Computed values

compound & space group & method & volume per atom [A^3/atom] \\
\hline
MgPd3Au2 & Cmmm & r2SCAN & 16.0 \\